First-principles data

InZr₄N₃(202̄1) surface (P6₃/mmc)
functional: r²SCAN
surface energy: 1.9 J/m2

Ga2GeTe (I-42d), carriers: electrons
functional: HSE06
electron mass in HSE06, in the lightest direction: 0.06 mₑ
electron mass in HSE06, in the heaviest direction: 0.06 mₑ
assured density-of-states mass of the electrons in HSE06: 0.06 mₑ
complexity factor of the electrons in HSE06: 0.9
assured complexity factor of the electrons in HSE06: 0.9
least vertical distance from the electrons' band to the next, near its edge, in HSE06: 0.47 eV

TaNb₂B₄(112) surface (Immm)
functional: r²SCAN
adsorption energy of whole H2O in r2SCAN: -0.95 eV

Pb₂MgWO₆ (Fm3̄m)
functional: r²SCAN
formation energy: -2.1 eV/atom